Simulation summary

rhombohedral La2TeI2 in R-3m, no. 166; r2SCAN+rVV10; ρ 5.65 g/cm³; energy above the convex hull of competing phases -4 meV atom⁻¹; Fermi-level density of states 0.50 per eV per atom
triclinic C5H10O3Se2 in P1, no. 1; r2SCAN+D4; ρ 2.20 g/cm³
rhombohedral Mn2GeSiTe6 in R3, no. 146; r2SCAN; ρ 5.47 g/cm³; energy above the convex hull of competing phases 1 meV atom⁻¹; cohesive energy (E_coh) 3.15 eV per atom; Fermi-level density of states 0.43 per eV per atom
orthorhombic Ta2Nb6Os7B2 in Cmmm, no. 65; r2SCAN; magnetic moment 0.00 μB/atom